PET-OMat-S (machine-learned potential) run on ordered Hf1.5Zr0.5InC [P-6m2, hexagonal] finished: E_form = -0.74 eV/atom
GGA-PBEsol run on Ti-Fe-Cu compound Ti2FeCu [P4/mmm, tetragonal] finished: E_form = -0.25 eV/atom
MS-PBEl run on Co2CuPtNi2Si6 [Pm, monoclinic] (remark: doubtful: it includes the strain energy of another functional's geometry) finished: E_form = -0.24 eV/atom
r²SCAN run on indium nickel oxide InNi7O12 [Im-3, cubic] finished: E_form = -1.08 eV/atom
GGA-PBEsol run on Zn2AlNS2 [Cmc21, orthorhombic] finished: E_form = -0.88 eV/atom
GGA-PBEsol run on Fe2Ni4SeS3 [Cm] finished: E_form = -0.40 eV/atom
PET-OMat-S (machine-learned potential) run on W-Co-Ga compound WCo4Ga3 [P4/mmm, tetragonal] finished: E_form = -0.20 eV/atom
HSE run on CoTeBr [P3m1, trigonal] (remark: doubtful: it includes the strain energy of another functional's geometry) finished: E_form = -0.40 eV/atom
r²SCAN-L run on Ta-Mo-Ni compound TaMo2Ni [R-3m, rhombohedral] (remark: doubtful: it includes the strain energy of another functional's geometry) finished: E_form = 0.30 eV/atom
r²SCAN+D3(BJ) run on SbBiTe3 [C2/m] finished: E_form = -0.18 eV/atom
PET-OMat-S (machine-learned potential) run on Fe4Ga3Ge [P4/mmm] finished: E_form = -0.03 eV/atom
LDA run on Ta4TiCrFe2 [P4/mmm] (remark: doubtful: it includes the strain energy of another functional's geometry) finished: E_form = -0.15 eV/atom
HSE run on Ta-Ir compound TaIr3 [I4/mmm, tetragonal] finished: E_form = -0.77 eV/atom
rMS-RPBEl run on niobium tungsten boride NbW2B6 [R-3m, rhombohedral] finished: E_form = -0.29 eV/atom
GGA-PBEsol run on Fe-Au compound FeAu [R-3m, rhombohedral] finished: E_form = 0.26 eV/atom
HSE run on tin molybdenum selenide SnMoSe4 [Cm, monoclinic] (remark: doubtful: it includes the strain energy of another functional's geometry) finished: E_form = -0.24 eV/atom
GGA-PBEsol run on TaNiGe [P4/nmm] finished: E_form = -0.44 eV/atom
r²SCAN run on Ti-Os-Pb compound TiOsPb [Cmcm, orthorhombic] (remark: doubtful: it includes the strain energy of another functional's geometry) finished: E_form = 0.24 eV/atom
r²SCAN+rVV10 run on PbTl2Se2O8 [R-3m, rhombohedral] finished: E_form = -1.02 eV/atom
SevenNet-l3i5 (machine-learned potential) run on tin chromium telluride Sn2CrTe6 [C2/m, monoclinic] (remark: doubtful: it includes the strain energy of another functional's geometry) finished: E_form = -0.14 eV/atom
PBE+U run on bismuth chromium niobium oxide Bi3CrNbO9 [P21, monoclinic] finished: E_form = -2.10 eV/atom
r²SCAN run on C12H8AgN5Te3 [C2] (remark: doubtful: it includes the strain energy of another functional's geometry) finished: E_form = 0.15 eV/atom
GGA-PBEsol run on Ca-Au-Al compound CaAuAl [Pnma, orthorhombic] finished: E_form = -0.72 eV/atom
GGA-PBEsol run on Ag-Sn compound Ag8Sn [I4/mmm, tetragonal] finished: E_form = -0.02 eV/atom
GGA-PBEsol run on magnesium indium germanide Mg3In2Ge3 [Immm, orthorhombic] finished: E_form = -0.05 eV/atom
MS1 run on Hf3S3Se2Te [P3m1, trigonal] (remark: doubtful: it includes the strain energy of another functional's geometry) finished: E_form = -1.39 eV/atom
rVV10 run on C52H46O4 [P-1, triclinic] (remark: doubtful: the cell isn't fully relaxed) finished: E_form = -0.13 eV/atom
GGA-PBEsol run on Mn2IrCo2CuAl2 [I222, orthorhombic] finished: E_form = -0.33 eV/atom
SevenNet-0 (machine-learned potential) run on ordered RuCo4In2.5Ga0.5 [I4/mmm, tetragonal] finished: E_form = 0.12 eV/atom
GGA-PBEsol run on barium iridium carbide Ba2IrC6 [Fm-3m, cubic] finished: E_form = 1.46 eV/atom
mBEEF run on lead zirconium oxide Pb2Zr3O8 [C2/m, monoclinic] (remark: doubtful: it includes the strain energy of another functional's geometry) finished: E_form = -2.93 eV/atom
GGA-PBEsol run on ordered Ba2.5Sr1.5CaZn [I4mm, tetragonal], I4mm-type order, 53% pairs of dissimilar atoms finished: E_form = -0.03 eV/atom